CaPdF$_6$ [R$\bar{3}$] by r2SCAN meta-GGA => low-frequency dielectric constant 5.2
CuCoPtS$_4$ [Imma], holes by HSE06+SOC => Seebeck coefficient at 900 K and a carrier concentration of 1e+18 cm⁻³ 636 μV/K, Seebeck coefficient at 900 K and a carrier concentration of 1e+19 cm⁻³ 568 μV/K, Seebeck coefficient at 900 K and a carrier concentration of 1e+20 cm⁻³ 374 μV/K, Seebeck coefficient at 900 K and a carrier concentration of 1e+21 cm⁻³ 191 μV/K